Calculated properties

DFT (r2SCAN) run on Cl6NbRb (space group R-3m), (11-20)-oriented surface, film 9.6 angstroms in thickness finished: ionization energy = 7.69 eV
DFT (r2SCAN) run on ordered ZnS0.25Se0.5Te0.25 (space group R3m), (11-20)-oriented surface, film 8.0 angstroms in thickness finished: ionization energy = 5.80 eV